First-principles data

When the (1-11) surface of C12H10Cl3N2Sb (space group P-1) (ending in H (out of CH2) over HCl, H, H, half a plane of C4H2, C2Cl, CH (out of CH2) and C) is calculated with r2SCAN+rVV10, the H surface-atom displacement along the outward normal, referenced to the slab center is -0.36 angstrom.
When a (210) slab of simple cubic BaBiO3 (outermost layer a half layer of BiO2, subsurface BaO) is calculated with r2SCAN meta-GGA, the surface energy is 0.58 J m⁻².
We ran r2SCAN meta-GGA on a (001) slab of Br2 Cu3 O4 Sr2 (space group I4/mmm) (outermost layer a half layer of Br, subsurface Sr) and found that its half the trace of the surface stress tensor (tensile positive) is 0.4 N/m.
We ran r2SCAN with HSE06 band edges on a V_{Lu} center in Lu2Sn2O7 (lutetium tin oxide) (space group Fd-3m) and found that its photoluminescence linewidth at 300 K for recombination of a conduction-band electron with the defect in charge state -2 is 0.66 eV.
When a (001) slab of Ba3In2O6 (barium indium oxide) (space group I4/mmm) (outermost layer O, subsurface Ba, from the bulk band edges) is calculated with HSE06 hybrid DFT, the valence band maximum below the vacuum level is 4.97 eV.
When a V_{O} center in I3 O9 Sm1 (space group P2_1/c) (site 4e at 0.23 0.21 0.83) is calculated with r2SCAN with HSE06 band edges (remark: further charges may be stable; 4f levels left out), the (+/2+) charge transition level above the VBM is 1.69 eV, the (+/2+) charge transition level below the CBM is 3.30 eV, the (0/+) charge transition level above the VBM is 2.08 eV and the (0/+) charge transition level below the CBM is 2.91 eV.
We ran r2SCAN meta-GGA on a (101) slab of Sr2RhO3 (strontium rhodium oxide) (space group Immm) (outermost layer Sr, subsurface O) and found that its half the trace of the surface stress tensor (tensile positive) is 0.4 N/m.
When a P_{i} center in alpha-Si3N4 (space group P31c) (in the growth that favours it most) is calculated with r2SCAN with HSE06 band edges (remark: further charges may be stable), the energy of defect formation with the Fermi level at the gap centre is 5.36 eV.
When the (100) surface of Sr4Hf3SnO12 (space group P-1) (ending in 2 O over O and Sr2HfSn, from the bulk band edges) is calculated with HSE06 hybrid DFT, the valence band maximum below the vacuum level is 7.24 eV.
When a (331) slab of Cs2SnI6 (cesium tin iodide) (space group Fm-3m) (outermost layer 2 I (out of CsI3), subsurface CsI (out of CsI3) and Sn) is calculated with r2SCAN+rVV10, the half the trace of the surface stress tensor (tensile positive) is 0.0 N/m.
We ran r2SCAN meta-GGA on a neutral V_{Ga} center in K2Ga3 intermetallic (space group I4/mmm) (site 4e at 0 0 0.14, Ga-rich) and found that its E_form is 1.44 eV.
When Zr on Hf's site next to a vacancy of Hf in monoclinic HfO2 (space group P21/c) is calculated with HSE06 hybrid DFT (remark: Zr_Hf–v_Hf(-4) may not be converged), the magnetic moment (q = -4) is 0 μB.
When interstitial O in La6WO12 (space group R-3) (in the growth that favours it most) is calculated with r2SCAN with HSE06 band edges, the energy of formation for net charge +2 with the electron chemical potential at the VBM is 0.09 eV, the energy of formation for net charge +1 with the electron chemical potential at the VBM is 1.17 eV, the energy of formation for net charge 0 with the electron chemical potential at the VBM is 2.02 eV, the energy of formation for net charge -1 with the electron chemical potential at the VBM is 4.19 eV and the energy of formation for net charge -2 with the electron chemical potential at the VBM is 5.69 eV.
We ran HSE06 hybrid DFT on a (100) slab of Ag1 F4 O1 V1 (space group P2_1/c) (outermost layer F (out of VF), subsurface 2 F, V (out of VF) and AgO, from the bulk band edges) and found that its EA is 5.92 eV.
When an Al_{Se} center in MgAl2Se4 (magnesium aluminum selenide) (space group R-3m) is calculated with HSE06 hybrid DFT (remark: further charges may be stable), the (2+/3+) charge transition level above the VBM is 0.54 eV, the (2+/3+) charge transition level below the CBM is 1.54 eV, the (+/2+) charge transition level above the VBM is 0.86 eV, the (+/2+) charge transition level below the CBM is 1.22 eV, the (-/+) charge transition level above the VBM is 1.20 eV and the (-/+) charge transition level below the CBM is 0.88 eV.
When a (001) slab of ZrRuP (zirconium ruthenium phosphide) (space group Pnma) (outermost layer Ru, subsurface P) is calculated with r2SCAN meta-GGA, the half the trace of the surface stress tensor (tensile positive) is 1.8 N/m.
We ran r2SCAN meta-GGA on a (100) slab of Co23B6 (cobalt boride) (space group Fm-3m) (outermost layer a half layer of Co, subsurface B) and found that its sphere-integrated magnetisation of the outermost cobalt atoms is 2.18 μB.
We ran PBE0 on Be_{Al}-Ga_{Al} in 2H-AlN and found that its (-/0) charge transition level above the VBM is 1.37 eV.
When a Co_{Zn} center in CdZnSe2 (cadmium zinc selenide) (space group R3m) (in the growth that favours it most) is calculated with r2SCAN+rVV10 with HSE06 band edges, the energy of formation for net charge 0 with the electron chemical potential at the VBM is 0.13 eV and the energy of formation for net charge -1 with the electron chemical potential at the VBM is 1.98 eV.
When the (10-1) surface of BaAg2SnSe2S2 (space group C2) (ending in SeS over Ag) is calculated with r2SCAN+rVV10, the surface energy is 0.51 J m⁻².
We ran HSE06 hybrid DFT on Sb migration by the interstitial mechanism in SnO2 (space group P42/mnm) (rutile, charge +3) and found that its migration barrier Em in the [1 -1 0] direction is 1.39 eV.
When a (10-14) slab of In3Te4 (indium telluride) (space group R-3m) (outermost layer Te, subsurface In) is calculated with r2SCAN+rVV10, the surface energy is 0.42 J m⁻².
We ran r2SCAN with HSE06 band edges on a V_{O} center in γ-Mg2GeO4 (remark: further charges may be stable) and found that its no. of unpaired e⁻ (charge +2) is 0.00, its no. of unpaired e⁻ (charge +1) is 1 and its no. of unpaired e⁻ (charge 0) is 0.00.
When a V_{O} center in Pb2SmAl3O8 (lead samarium aluminum oxide) (space group Pn-3m) (site 8e at 0.14 0.14 0.14) is calculated with r2SCAN with HSE06 band edges (remark: The perfect crystal gains by a distortion that a defect or a carrier set off in another calculation, so it is probably unstable at 0 K, and these numbers are for the undistorted form), the photoluminescence linewidth at 300 K for recombination of a conduction-band electron with the defect in charge state +2 is 0.59 eV.